Calculated properties

[r2SCAN] SrPd4AlSn2 [R-3m] (remark: metallic, and in good metals electrons carry most of the heat): bulk over shear modulus = 2.75, longitudinal sound speed = 3.84 km/s, transverse sound speed = 1.90 km/s, mean sound speed = 2.14 km/s, Debye temperature = 234 K, minimum lattice thermal conductivity = 0.58 W/(m K)
[r2SCAN] Sr3Ag2Sc2O5S2 [I4/mmm]: bulk over shear modulus = 1.92, longitudinal sound speed = 5.53 km/s, transverse sound speed = 3.07 km/s, mean sound speed = 3.42 km/s, Debye temperature = 400 K, minimum lattice thermal conductivity = 1.0 W/(m K)